Simulation summary

- Cu2InSeS2 in Cc: r²SCAN+D3(BJ)-ATM electronic density of states near the Fermi level (within about 0.4 eV) 0.465 states/eV per atom
- Mg5Rh6Si in Cmmm, (010) surface, 12.9 Å film: r2SCAN meta-GGA E_vac − E_F 4.1 eV
- TiPt2 in Immm, (010) surface, 5.7 Å film: DFT (PBEsol) electronic density of states near the Fermi level (within about 0.2 eV) 0.943 states/eV per atom
- Cu3AgCd2I8 in C2: GFN1-xTB (tight binding) electron effective mass m* 0.37 mₑ